Y₄Ge in #139 by r²SCAN => site magnetic moment (max.) 0.22 μB, magnetization 0.00 T, abs(P(E_F)) 0.00 %, energy change from FM to the most stable non-FM ordering -6.9 meV per magnetic atom
SrBeSi₅ in #14 by r²SCAN => magnetization M 0.00 Bohr magnetons per atom
Bi₂FeMoO₇ (11-1) surface in #9 by r²SCAN+rVV10 => surface energy per unit area 0.75 J/m²
LaCoSi₂ in #63 by r²SCAN => compression modulus 106 GPa
Fe6Ga2B in Pnnm by revTPSS => V/N 11.1 A^3/atom
AgCu2AsO4 in P-42c by r²SCAN+rVV10 => ρ_calc 6.24 g/cm³, energy above the convex hull of competing phases 150 meV per atom, crystal binding energy relative to isolated atoms 4.00 eV/atom, Fermi-level density of states 0.09 per eV per atom
MnInGaAlO₆ in #157, transition: Curie by r²SCAN => magnetic disordering energy 69 meV per spin, proportion of spin magnitude preserved under magnetic disorder 102 %, pressure of the spin-disordered paramagnetic state relative to the magnetically ordered state 0.4 GPa
Hf2NbO6 in P21/c by HSE06 => calculated smallest valence-to-conduction band separation at the same k-point 1.71 eV, ρ_calc 8.69 g/cm³
AcMgAgSb₂ in #156 by r²SCAN+rVV10 => ρ_calc 6.76 g/cm³, energy above the convex hull of competing phases 5 meV per atom, crystal binding energy relative to isolated atoms 3.67 eV/atom
CuZn₃Fe₈O₁₆ in #5 by r²SCAN+U => V/N 10.7 A^3/atom
Cu2FeAlO5 in P-1 by r²SCAN+U => formation energy per atom -1.72 eV/atom
Li₃Mg₂Ni₂RuO₈ in #42 by r²SCAN+U => energy change from FM to the most stable non-FM ordering -39 meV per magnetic atom
ZrCo₂Ag in #143 by r²SCAN (remark: the magnetic order is undecided) => magnetization M 0.55 Bohr magnetons per atom
NaTaWN₄ in #6 by r²SCAN => formation energy per atom -0.78 eV/atom
InSi in P-1 by r²SCAN => ρ_calc 5.11 g/cm³, crystal binding energy relative to isolated atoms 3.49 eV/atom, Fermi-level density of states 0.23 per eV per atom
LiCo2F6 in C2 by r²SCAN+U => site magnetic moment (max.) 3.13 μB, magnetization 0.12 T, energy change from FM to the most stable non-FM ordering -44.9 meV per magnetic atom